Task: estimate the r²SCAN result for a vacancy of O in hexagonal La2O3 (P-3m1) (charge 0, on the O site with 6 La at 2.73 Å) (remark: such values missed their lab check, which had only other elements).
Answer: La 3d core-electron binding energy shift ΔCEBE referenced to defect-free bulk (initial-state model, mean of 6 atoms at a distance of 2.8 Å from the defect centre) -0.11 eV